Calculated properties

rev-vdW-DF2 predicts that the dissociation of adsorbed N₂H₄ into adsorbed NH₂NH and H on NH-precovered Rh(111) (7.9 NH per nm²) (1.01 nm² cell) (remark: this method missed its lab check on clean surfaces' barriers; the layer rearranges into a higher form than its reference, and a lower one may exist) has a transition-state energy relative to the adsorbed reactant of 1.23 eV, an Ea,rev (from separately adsorbed products) of 0.50 eV, an Ea,app (from the gas-phase reactant) of 0.69 eV and a change in apparent activation energy relative to the clean surface, both measured from the gas phase of 1.42 eV. scalar-relativistic MP2 predicts that an isolated pair of neutral In and W atoms (lowest electronic state found, head-on collision, by centre-of-mass energy) (remark: not checked against measurements; lacks spin-orbit coupling, which matters here; less sure, as one determinant describes the pair poorly) has a classical turning point at 10 eV of 1.783 Å. r2SCAN on HSE06 geometries predicts that W on In's site next to a vacancy of Ga in InGaZnO4 (space group P2/m) (Ga and Zn ordered in rows, charge +1, spin 1/2, on the In site with 6 O at a mean 2.19 Å, about C1 symmetry, nucleus: Zn with 4 O at 1.94 to 2.00 Å, 1.97 Å from the atom with the most spin) (remark: not fully relaxed) has a ⁶⁷Zn electric quadrupole coupling e²qQ/h of -10.2 MHz and a net spin within the atom's Voronoi cell of 0.019 electrons. one-shot HSE06 on r2SCAN+rVV10 orbitals and geometries predicts that a free-standing brookite TiO₂(001) slab with 6 cation layers (indexed on a 9.2 × 5.4 × 5.1 Å cell, with 2 NH3 taken up on each face per 50 Å² cell) (remark: not checked against measurements; sensitive to the arrangement of H; one-shot gaps come out too wide in this compound; the k-mesh can miss a band edge) has an EA (bulk band edge, mean of both faces) of 2.61 eV. r2SCAN on r2SCAN+rVV10 geometries predicts that a free-standing (011) film of 8 cation layers cut from polar orthorhombic (Pca21) ZrO2 (polar axis c, with 2 × (OH⁻ added on the positive face and H⁺ added on the negative face) per 38 Å² cell) (remark: not checked against measurements) has an energy of the parent bulk crystal relative to the bulk monoclinic (P21/c) phase of 50.0 meV per cation. DFT-r2SCAN gives a Ga atom (bonded to 4 O; 3.95 Å from the defect) at an O vacancy (charge +2; the missing O was bonded to 2 In and 1 Ga; nearest metals In at 2.2 Å, In at 2.4 Å, Ga at 2.8 Å, Ga at 3.1 Å and Ga at 3.4 Å) in a-InGaO (In:Ga = 1:1) (remark: not checked against measurements; a learned potential made the glass; includes a lasting rearrangement of the glass; without the cell's charged background, about 0.2 eV higher per unit of positive charge; with the core hole its sign may differ) a Ga 1s XPS binding energy shift (initial-state approximation) referenced to the mean of all Ga sites in the defect-free film of 0.20 eV and a defect-induced initial-state shift in the Ga 1s binding energy of the same atom of 0.12 eV. transition-state theory on r2SCAN+rVV10 gives dicarbonyl(cyclopentadienyl)(ethyl)ruthenium adsorbed on a full inhibitor layer of butanethiol (bound by BuSH → C4H9S* + ½ H2; 5.7 per nm²) on Ru (0001), bare (1.57 nm² cell, gas at 10 Pa) (remark: not checked against measurements; with estimated vibrations) a lg θeq for molecular adsorption at 250 °C, with no reactions considered of -10.9. DFT-r2SCAN gives Sn replacing Al in alpha-Al₂O₃ (charge -1, atom: Sn with 6 O at 2.16 to 2.40 Å, part of the defect) a ground-state partial charge on tin from Bader analysis of 1.46 e.